DFT results

Compound	Symmetry	Case	Theory	Remark	Result	measured
KLiHfO₃(110)	Cmcm	-	DFT-r2SCAN	-	surface formation energy 0.33 J/m^2	-
rock-salt NiO	-	temperature: 300	Boltzmann equation in r2SCAN+U	without scattering by spins	κ_l,avg at room temperature from r²SCAN+U 41.9 W/(m·K); lowest directional κ_L at room temperature (r2SCAN+U, phonon BTE) 41.90 W/(m·K); r2SCAN+U Boltzmann-transport phonon thermal conductivity anisotropy factor (highest/lowest direction) at room temperature 1.00	thermal conductivity = 40 W/(m K) (273 K)
Mg₄PdCu	I422	-	DFT-r2SCAN	-	formation energy from the elements -0.31 eV per atom	-
TbFeO₃	R3c	-	r2SCAN+U	-	maximum longitudinal piezoelectric strain coefficient 23.9 pC/N; largest e_33 over all crystal orientations 3.29 C/m²; maximum e31,f 1.08 C/m²; d_h 18.1 pC/N; minimum principal piezoelectric strain coefficient for a field along the polar axis -2.9 pC/N; maximum shear piezoelectric coefficient 19.0 pC/N	-